Calculated properties

- Ge3 Ru1 Sr1 in I4mm, (100) surface, 13.3 Å thick film: HISS (remark: doubtful: it includes the strain energy of another functional's geometry) surface energy 0.9 J m⁻²
- Br2 Ca1 Cl1 In1 in Cmcm, neutral Vac(Br) defect, pure-element reservoirs, 30-atom supercell: PET-OMat-S (machine-learned potential) (remark: doubtful: it includes the strain energy of another functional's geometry) formation energy E_f 3.6 eV
- MgZn3SeTe3 in Pmm2: PBEsol atomic volume 28 Å^3/atom
- Ba1 O8 P2 Ti1 in P-3: SevenNet-l3i5 (machine-learned potential) Hill shear modulus 30.81 GPa, Young's modulus E in the Hill approximation 73.87 GPa, C11 89.92 GPa, C12 -1.40 GPa, C13 29.72 GPa, C33 74.08 GPa
- Ni1 P1 Rh1 in P-62m, (10-10) surface, 20.4 Å thick film: r2SCAN+rVV10 average DOS within approximately ±0.2 eV of the Fermi level 0.496 states/eV per atom
- Ba2 Ga1 Pt3 in Pmm2, Si(Ga) defect, site fraction 1/4: r2SCAN lattice constant a 4.268 Å, b-axis lattice constant 4.633 Å, length of lattice vector c 7.903 Å, ⟨d⟩ from the doped site to its 3 NNs 2.320 Å, relative change in volume per atom -0.552 %
- Au1 Cs1 S1 in Cmcm, (010) surface, 8.4 Å thick film: TM ionization potential (IP) 4.0 eV
- Cd1 Mg5 Se6 in C2/m: r2SCAN formation energy per atom -1.3 eV atom⁻¹
- In1 La1 Ni2 in P6_3/mmc, (11-20) surface, 11.0 Å thick film: GAM (remark: doubtful: it includes the strain energy of another functional's geometry) surface energy 1.2 J m⁻²
- Hf1 S2 Te2 Zr1, two-dimensional crystal: PBEsol average DOS within approximately ±0.4 eV of the Fermi level 0.211 states/eV per atom
- Mo3 Nb2 Ta1 in P4/mmm: GAM average DOS within approximately ±0.4 eV of the Fermi level 0.823 states/eV per atom
- 2H-niobium(IV) sulfide, Re(Nb) defect, dopant: Re, 12.5%: r2SCAN (remark: doubtful: the cells may differ in a second way, such as a distortion that only some of them made, so their differences needn't come from the stated change) average DOS within approximately ±0.4 eV of the Fermi level 0.478 states/eV per atom